Computed values

## Hf7TiC5 (No. 8)
r²SCAN results
volumetric mass density: 11.70 g/cm3
average nearest-neighbor distance: 2.220 Å
a: 11.13 Å
b-axis length: 6.521 Å
lattice constant c: 6.523 Å
conventional unit cell angle β: 125.5 °

## Fe6Co4NiPt (No. 12)
GGA-PBE results
volumetric mass density: 9.451 g/cm3
average nearest-neighbor distance: 2.467 Å
a: 7.978 Å
b-axis length: 6.124 Å
lattice constant c: 6.258 Å
conventional unit cell angle β: 108.6 °

## ordered Na0.5Li0.5TaO3 (No. 146)
GGA-PBE results
volumetric mass density: 6.936 g/cm3
average nearest-neighbor distance: 2.003 Å
a: 5.398 Å
lattice constant c: 13.88 Å
avg. distance from Li to its 6 NNs: 2.247 Å
avg. distance from Na to its 6 NNs: 2.455 Å

## PdCo3Ni3AgIn4 (No. 6)
GGA-PBE results
volumetric mass density: 8.324 g/cm3
average nearest-neighbor distance: 2.559 Å
a: 5.193 Å
b-axis length: 4.482 Å
lattice constant c: 8.799 Å
conventional unit cell angle β: 91.25 °

## HfW2MoN4 (No. 6)
LDA results
volumetric mass density: 14.25 g/cm3
average nearest-neighbor distance: 2.155 Å
a: 4.985 Å
b-axis length: 5.660 Å
lattice constant c: 5.765 Å
conventional unit cell angle β: 90.06 °

## W2TaMo (No. 40)
r²SCAN results
volumetric mass density: 16.05 g/cm3
average nearest-neighbor distance: 2.626 Å
a: 5.124 Å
b-axis length: 7.212 Å
lattice constant c: 7.219 Å
avg. distance from Mo to its 12 NNs: 2.941 Å

## Cd2H3F (No. 224)
r²SCAN results
volumetric mass density: 5.850 g/cm3
average nearest-neighbor distance: 2.249 Å
a: 5.194 Å
avg. distance from F to its 4 NNs: 2.249 Å
avg. distance from H to its 4 NNs: 2.249 Å

## trigermanium tetranitride (No. 220)
GGA-PBEsol results
volumetric mass density: 5.755 g/cm3
average nearest-neighbor distance: 1.849 Å
a: 6.812 Å
avg. distance from Ge to its 4 NNs: 1.849 Å
measured: Ge3N4 (phase not stated): density 5.25 g/cm³ (300 K)

## ordered Zn0.25Cd0.75Te0.5Se0.5 (No. 42)
GGA-PBE results
volumetric mass density: 5.428 g/cm3
average nearest-neighbor distance: 2.631 Å
a: 8.889 Å
b-axis length: 8.949 Å
lattice constant c: 12.55 Å
avg. distance from Cd to its 4 NNs: 2.775 Å

## wulfenite (lead molybdenum oxide)
GGA-PBEsol results
volumetric mass density: 6.917 g/cm3
average nearest-neighbor distance: 1.915 Å
a: 5.429 Å
lattice constant c: 11.96 Å
avg. distance from Mo to its 4 NNs: 1.780 Å
measured: density 6.8 g/cm³ (wulfenite, specific gravity), a = 5.412, c = 12.103 Å (wulfenite)

## Al2Fe2Co (No. 12)
GGA-PBE results
volumetric mass density: 6.014 g/cm3
average nearest-neighbor distance: 2.462 Å
avg. distance from Fe to its 8 NNs: 2.503 Å
avg. distance from Al to its 8 NNs: 2.563 Å

## ordered Mg0.25Cd0.5Zn0.25S (No. 82)
GGA-PBEsol results
volumetric mass density: 4.048 g/cm3
average nearest-neighbor distance: 2.393 Å
a: 5.668 Å
lattice constant c: 11.30 Å
avg. distance from S to its 4 NNs: 2.455 Å

## Hf2Zr2TiWN6 (No. 5)
GGA-PBE results
volumetric mass density: 10.50 g/cm3
average nearest-neighbor distance: 2.209 Å
a: 5.491 Å
b-axis length: 9.515 Å
lattice constant c: 5.482 Å
conventional unit cell angle β: 109.2 °

## SnTiO4 (Pmn21)
GGA-PBE results
volumetric mass density: 5.480 g/cm3
average nearest-neighbor distance: 2.008 Å
a: 3.104 Å
b-axis length: 9.501 Å
lattice constant c: 4.738 Å
avg. distance from Ti to its 6 NNs: 1.994 Å

## Hf5TiCr2N8 (I4/mmm)
r²SCAN results
volumetric mass density: 11.06 g/cm3
average nearest-neighbor distance: 2.159 Å
a: 4.439 Å
lattice constant c: 17.62 Å
avg. distance from Ti to its 6 NNs: 2.237 Å
avg. distance from Hf to its 6 NNs: 2.217 Å

## LaLuRh6B4 (No. 191)
r²SCAN results
volumetric mass density: 10.15 g/cm3
average nearest-neighbor distance: 2.350 Å
a: 5.400 Å
lattice constant c: 6.311 Å
avg. distance from La to its 20 NNs: 3.142 Å
avg. distance from Lu to its 20 NNs: 3.113 Å